- Ra2MnWO6 in Fm-3m: r2SCAN+U energy of formation -2.7 eV per atom